DFT results

Calculations on AlAs (F-43m, no. 216) (uniaxial deformation normal to the (110) planes, Poisson effect suppressed) with r2SCAN yield an E_strain at tensile strain ε = 18% of 243.7 meV atom⁻¹, an E_strain at tensile strain ε = 21% of 312.2 meV atom⁻¹, an E_strain at tensile strain ε = 24% of 383.2 meV atom⁻¹, an E_strain at tensile strain ε = 27% of 455.2 meV atom⁻¹, an E_strain at tensile strain ε = 30% of 527.0 meV atom⁻¹ and an E_strain at tensile strain ε = 33% of 597.5 meV atom⁻¹.

With r2SCAN, we obtain for AlN (F-43m) (in tension along [110], other stresses relaxed) an E_strain at tensile strain ε = 15% of 171.9 meV atom⁻¹, an E_strain at tensile strain ε = 17.5% of 218.1 meV atom⁻¹, an E_strain at tensile strain ε = 18.6% of 238.5 meV atom⁻¹ and an E_strain at tensile strain ε = 20% of 263.9 meV atom⁻¹.

With r2SCAN, we obtain for an ordered alloy with Ge on 1 of 8 Ga sites in GaAs (F-43m) (neutral Ga7GeAs8 cell of symmetry F-43m, in shear on (111) along [11-2], other stresses relaxed) a stored elastic energy under 1.4% shear deformation of 0.4 meV atom⁻¹, a stored elastic energy under 3.5% shear deformation of 2.2 meV atom⁻¹, a stored elastic energy under 7% shear deformation of 8.1 meV atom⁻¹, a stored elastic energy under 10.5% shear deformation of 17.1 meV atom⁻¹, a stored elastic energy under 14% shear deformation of 29.3 meV atom⁻¹ and a stored elastic energy under 17.5% shear deformation of 44.7 meV atom⁻¹.

With r2SCAN, we obtain for V (Im-3m, no. 229) (under [111] uniaxial tensile stress) an E_strain at tensile strain ε = 7.5% of 14.2 meV atom⁻¹, an E_strain at tensile strain ε = 10% of 22.8 meV atom⁻¹, an E_strain at tensile strain ε = 12.5% of 36.6 meV atom⁻¹, an E_strain at tensile strain ε = 15% of 56.8 meV atom⁻¹, an E_strain at tensile strain ε = 17.5% of 83.5 meV atom⁻¹ and an E_strain at tensile strain ε = 20% of 116.3 meV atom⁻¹.

Calculations on NbC (Fm-3m, no. 225) (under [111] uniaxial tensile stress) with r2SCAN (remark: past the first instability in r2SCAN) yield an E_strain at tensile strain ε = 12.5% of 225.1 meV atom⁻¹, an E_strain at tensile strain ε = 15% of 315.4 meV atom⁻¹, an E_strain at tensile strain ε = 17.5% of 417.0 meV atom⁻¹, an E_strain at tensile strain ε = 20% of 527.7 meV atom⁻¹, an E_strain at tensile strain ε = 22.5% of 645.1 meV atom⁻¹ and an E_strain at tensile strain ε = 25% of 767.0 meV atom⁻¹.

Calculations on TiSi2 (Cmcm, no. 63) (C49-type, a < c < b, sheared along [100] on (001), with the other five stress components relaxed) with r2SCAN yield a stored elastic energy under 1.4% shear deformation of 1.2 meV atom⁻¹, a stored elastic energy under 3.5% shear deformation of 7.6 meV atom⁻¹, a stored elastic energy under 7% shear deformation of 29.9 meV atom⁻¹, a stored elastic energy under 10.5% shear deformation of 65.4 meV atom⁻¹ and a stored elastic energy under 14% shear deformation of 111.7 meV atom⁻¹.

With r2SCAN, we obtain for TiAl3 (I4/mmm, no. 139) (D022 structure, [100] tensile loading, all other stress components relaxed to zero) an E_strain at tensile strain ε = 1% of 0.8 meV atom⁻¹, an E_strain at tensile strain ε = 2.5% of 5.1 meV atom⁻¹, an E_strain at tensile strain ε = 5% of 19.9 meV atom⁻¹, an E_strain at tensile strain ε = 7.5% of 43.9 meV atom⁻¹, an E_strain at tensile strain ε = 10% of 76.3 meV atom⁻¹ and an E_strain at tensile strain ε = 12.5% of 115.4 meV atom⁻¹.

Calculations on MgF2 (P42/mnm, no. 136) (rutile type, shear system (110)[001], other stress components held at zero) with r2SCAN yield a stored elastic energy under 21% shear deformation of 82.0 meV atom⁻¹, a stored elastic energy under 24.5% shear deformation of 108.3 meV atom⁻¹ and a stored elastic energy under 28% shear deformation of 134.9 meV atom⁻¹.